First-principles data

With rev-vdW-DF2, we obtain for ordered SnS0.5SeTe0.5 (space group #156) a single-crystal elastic constant C33 of 33.92 GPa, a single-crystal elastic constant C44 of 12.22 GPa and a VRH Poisson's ratio of 0.308. With PBEsol, we obtain for YAg2In4 (space group #123) a single-crystal elastic constant C33 of 114.8 GPa, a single-crystal elastic constant C44 of 39.71 GPa, a VRH Poisson's ratio of 0.302, a speed of sound (longitudinal, polycrystalline) of 3.776 km s⁻¹, a polycrystalline shear wave velocity of 2.011 km s⁻¹ and a Debye temperature derived from elastic moduli of 236.9 K. With r2SCAN, we obtain for Ga2AlP2As (space group P-3m1) a single-crystal elastic constant C33 of 156.7 GPa, a single-crystal elastic constant C44 of 45.04 GPa, a VRH Poisson's ratio of 0.292, a speed of sound (longitudinal, polycrystalline) of 5.669 km s⁻¹, a polycrystalline shear wave velocity of 3.072 km s⁻¹ and a Debye temperature derived from elastic moduli of 394.8 K. With PBEsol, we obtain for BaGeF6 (space group R-3m) a single-crystal elastic constant C33 of 125.5 GPa, a single-crystal elastic constant C44 of 19.38 GPa, a VRH Poisson's ratio of 0.306, a speed of sound (longitudinal, polycrystalline) of 4.351 km s⁻¹, a polycrystalline shear wave velocity of 2.300 km s⁻¹ and a Debye temperature derived from elastic moduli of 320.2 K. Calculations on Ti4CoP (space group I422) with PBEsol yield a single-crystal elastic constant C33 of 216.3 GPa, a single-crystal elastic constant C44 of 66.94 GPa, a direction-averaged Drude plasma frequency of 2.639 eV, a bare in-plane plasma frequency ωp,ab of 2.568 eV, an unscreened plasma frequency along c of 2.776 eV and a mean ρ0 × λ over crystal directions of 13.27 10⁻¹⁶ Ω m². Calculations on Sr2CuZnN (space group #123) with HSE06 yield a single-crystal elastic constant C33 of 134.7 GPa, a single-crystal elastic constant C44 of 24.12 GPa, a VRH Poisson's ratio of 0.295, a speed of sound (longitudinal, polycrystalline) of 4.261 km s⁻¹, a polycrystalline shear wave velocity of 2.298 km s⁻¹ and a Debye temperature derived from elastic moduli of 272.4 K. With PBEsol, we obtain for Zr4AlC2P (space group #187) a single-crystal elastic constant C33 of 257.8 GPa, a single-crystal elastic constant C44 of 111.7 GPa, a VRH Poisson's ratio of 0.230, a speed of sound (longitudinal, polycrystalline) of 6.994 km s⁻¹, a polycrystalline shear wave velocity of 4.141 km s⁻¹ and a Debye temperature derived from elastic moduli of 539.7 K. Calculations on Ta3WN4 (space group P-6m2) with PBEsol yield a single-crystal elastic constant C33 of 811.1 GPa, a single-crystal elastic constant C44 of 201.3 GPa, a highest zone-center phonon frequency of the computed cell of 617.5 cm⁻¹, a VRH Poisson's ratio of 0.247, a speed of sound (longitudinal, polycrystalline) of 6.604 km s⁻¹ and a polycrystalline shear wave velocity of 3.827 km s⁻¹. Calculations on CsTlO2 (space group #166) with LDA yield a single-crystal elastic constant C33 of 149.8 GPa, a single-crystal elastic constant C44 of 27.10 GPa, a VRH Poisson's ratio of 0.347, a speed of sound (longitudinal, polycrystalline) of 3.847 km s⁻¹, a polycrystalline shear wave velocity of 1.863 km s⁻¹ and a Debye temperature derived from elastic moduli of 241.1 K. With PBEsol, we obtain for CdTiSeO6 (space group #149) a single-crystal elastic constant C33 of 145.9 GPa, a single-crystal elastic constant C44 of 33.51 GPa, a VRH Poisson's ratio of 0.333, a speed of sound (longitudinal, polycrystalline) of 6.025 km s⁻¹, a polycrystalline shear wave velocity of 3.013 km s⁻¹ and a Debye temperature derived from elastic moduli of 445.9 K. With PBEsol, we obtain for BaScAl (space group #129) a single-crystal elastic constant C33 of 42.60 GPa, a single-crystal elastic constant C44 of 12.76 GPa, a VRH Poisson's ratio of 0.283, a speed of sound (longitudinal, polycrystalline) of 3.715 km s⁻¹, a polycrystalline shear wave velocity of 2.043 km s⁻¹ and a Debye temperature derived from elastic moduli of 214.6 K. Calculations on PtAg2Cu3 (space group #187) with PBEsol yield a single-crystal elastic constant C33 of 255.4 GPa, a single-crystal elastic constant C44 of 40.97 GPa, a VRH Poisson's ratio of 0.348, a speed of sound (longitudinal, polycrystalline) of 4.434 km s⁻¹, a polycrystalline shear wave velocity of 2.141 km s⁻¹ and a Debye temperature derived from elastic moduli of 297.9 K.